We ran r²SCAN on MgZn4Se2Te3 (R3m) (+2% uniaxial strain along [11-20]) and found that its computed direct gap Eg,dir is 1.064 eV. When MgY2O4 (Cmce) is calculated with HSE, the computed direct gap Eg,dir is 5.751 eV. We ran TPSS on monoclinic Cs₂BaGe₂Te₄ (#12) and found that its computed direct gap Eg,dir is 0.675 eV. When rhombohedral Bi₃SbSeTe₅ (#160) (at 2 GPa) is calculated with r²SCAN, the computed direct gap Eg,dir is 0.429 eV. We ran r²SCANh on C6F15P (R-3) and found that its computed direct gap Eg,dir is 6.155 eV. When monoclinic GeBr₄ (germanium tetrabromide) (#15) (at 8 GPa) is calculated with PBEsol+D3, the computed direct gap Eg,dir is 2.054 eV. We ran r²SCAN-L on rhombohedral Ag₃TeO₃F₃ (#146) and found that its computed direct gap Eg,dir is 0.176 eV. We ran B3LYP on cubic Kr (krypton) (#225) (at 3 GPa) and found that its computed direct gap Eg,dir is 9.173 eV. As measured, Kr (solid, Fm-3m) at ambient pressure has a band gap of 11.7 eV (from Wannier series limit, n=2 and 3 lines, optical exciton series). We ran DD-RSH-CAM on orthorhombic SnH₃BrClF (#62) and found that its computed direct gap Eg,dir is 6.334 eV. We ran sX-LDA on rhombohedral Ga₂TeS (#160) (-2% uniaxial strain along [1-100]) and found that its computed direct gap Eg,dir is 0.963 eV. When RbScSSe (R3m) (on the lattice of KScSSe) is calculated with MS2, the computed direct gap Eg,dir is 2.682 eV. We ran N12-SX on trigonal HfPt₂SSe₅ (#156) and found that its computed direct gap Eg,dir is 1.592 eV.